Simulation summary

rev-vdW-DF2 predicts that monolayer HfSe2 on a polar monolayer of CuBiP2Se6 (√3×√3 on 1×1 cells, rotated by 30°, the polar layer strained to fit, the polar layer's dipole away from HfSe2, which lies on its side without the Cu) (remark: not checked against measurements) has a valence band offset (HfSe2's edge minus the polar layer's) of 0.306 eV, a valence band edge of HfSe2 relative to the vacuum below the polar layer of -5.271 eV, a conduction band offset (HfSe2's edge minus the polar layer's) of -0.443 eV and a conduction band edge of HfSe2 relative to the vacuum below the polar layer of -4.748 eV.